compound	space group	system	functional	remark	result
RbAgC2	P4/mmm	(110) surface, 15.8 Å film	HISS	-	ionization potential 6.00 eV
Ba$_6$Sr$_2$Pd(111) slab	Fm$\bar{3}$m	14.4 Å thick film	HISS	-	calculated band gap 0.00 eV
B$_2$Si$_2$Ge$_2$AsP	P$\bar{4}$	-	DFT (PBEsol)	doubtful: the gap is so narrow that the bands may be crossed or inverted	calculated band gap 0.03 eV
NaLuSe$_2$(11$\bar{2}$0) slab	R$\bar{3}$m	10.0 Å thick film	TM	-	ionization potential 4.78 eV
Zr$_2$Sn$_2$PtS$_{10}$	P$\bar{3}$m1	neutral lithium interstitial, 45-atom simulation cell	rVV10	-	calculated gap between filled and empty levels 0.000 eV
HfPd$_2$P$_2$(11$\bar{2}$0) slab	P$\bar{3}$m1	7.8 Å thick film	DFT-LDA	-	work function 5.07 eV
HfZr$_2$Tl$_6$Ga$_3$	Fmmm	-	PET-MAD-S 1.6 (machine-learned potential)	-	transverse speed of sound in a polycrystal 1.757 km/s; elastic Debye temperature 209.4 K
NbSn$_2$	I4/mcm	-	PET-OMat-S (machine-learned potential)	-	shear modulus (Hill average) 53.93 GPa; Young's modulus (Hill average) 134.2 GPa; elastic constant C11 167.3 GPa; elastic constant C12 62.27 GPa; elastic constant C13 34.88 GPa; elastic constant C33 187.1 GPa
ordered InSbSe$_{1.5}$Te$_{1.5}$	P1	sulfur substituting for tellurium (site 3 of 3), 1 in every 9 substituted	DFT-LDA	doubtful: the cells may differ in a second way, such as a distortion that only some of them made, so their differences needn't come from the stated change	density of states within about 0.4 eV of the Fermi level 0.181 states/eV per atom
Zr3TaC2N2	R-3m	(11-20) surface, 4.8 Å film	PET-OMAD-S (machine-learned potential)	-	surface energy 3.34 J/m2
CrRu$_2$(001) slab	C2/m	12.0 Å thick film	DFT-LDA	-	density of states within about 0.2 eV of the Fermi level 1.177 states/eV per atom; spin polarisation near the Fermi level 4.82 %; largest spin moment on one atom 1.534 μB
Pt$_4$Pd$_5$Zn$_4$	I4/m	-	HISS	-	calculated band gap 0.00 eV
Pd$_2$Ni$_6$N	-	film with its surfaces parallel to the (111) planes, slab thickness of about 8 Å, indexed in the ordered cell, Ni atoms nearest the surface replaced with Cu	DFT (PBEsol)	-	magnetic moment 0.10 μB/atom
Y3ZrIr8	Cm	neutral Ir vacancy (site 2 of 4), 36-atom cell	r²SCAN+SOC	doubtful: the average over energy may be far from the value at the Fermi level itself, and can even change the other way	density of states within about 0.4 eV of the Fermi level 0.722 states/eV per atom
ordered PbSe$_{0.5}$Te$_{0.5}$(110) slab	P4/nmm	9.4 Å thick film	DFT-LDA	-	ionization potential 4.64 eV
AgHS	Ama2	-	HSE12s	-	calculated band gap 2.19 eV